Simulation summary

| Formula | Space group | Case | experiment | Method | Result |
|---|---|---|---|---|---|
| TiCdTeO6 | No. 4 | - | - | r2SCAN | atomic volume 12.0 Å³/atom |
| MnNaP | No. 129 | - | - | PBE | E_form -0.49 eV atom⁻¹ |
| Bi4Te3Se3 | No. 164 | - | - | r2SCAN+rVV10 | density 7.40 g/cm³; formation energy with respect to competing phases 5 meV/atom; crystal binding energy relative to isolated atoms 2.94 eV atom⁻¹ |
| OH2SeCl2 | No. 2 | - | - | r2SCAN+D4 | magnetic moment 0.00 μB/atom |
| Al2NiGd | No. 63 | - | - | r2SCAN | rigidity modulus 53 GPa; tensile modulus 134 GPa |
| Mg3TeO6 | No. 148 | - | density = 4.45 g/cm³ (single crystal, X-ray density, X-ray diffraction) | r2SCAN | density 4.47 g/cm³; formation energy with respect to competing phases -49 meV/atom; crystal binding energy relative to isolated atoms 4.78 eV atom⁻¹ |
| ZnCuKTe2 | No. 119 | - | - | r2SCAN | atomic volume 27.3 Å³/atom |
| AlFe6Si | No. 123 | - | - | r2SCAN | atomic volume 11.7 Å³/atom |
| V2OTe2 | No. 139 | - | - | r2SCAN | magnetic moment 0.00 μB/atom |
| Mg4Ge2MoO11 | No. 5 | no spin | - | r2SCAN | theoretical E_gap 4.34 eV |
| LiYTeSe | R3m | - | - | HSE06 | E_form -1.70 eV atom⁻¹ |
| Cu4YbBa2O8 | No. 65 | - | - | r2SCAN | E_form -1.83 eV atom⁻¹ |